First-principles data

- MnFe3In4O12 (#59): r2SCAN+U shear modulus 74 GPa, elastic modulus (E) 197 GPa
- Ru3O8 (#14): r2SCAN meta-GGA ρ_calc 6.06 g/cm^3, decomposition energy ΔE_d (compound minus competing phases) 51 meV per atom, E_coh 4.72 eV per atom, DOS at E_F 0.25 per eV per atom